Calculated properties

With r2SCAN, we obtain for N2NbV [Imm2] an electronic density of states near the Fermi level (within about 0.4 eV) of 0.147 states/eV per atom and a total energy with respect to the Pmm2-ordered phase of -21.27 meV per atom.
Calculations on one-dimensional long-period superstructure PdCu3 [P4/mmm] (at 1.5 GPa) with PBEsol yield an electronic density of states near the Fermi level (within about 0.4 eV) of 0.298 states/eV per atom.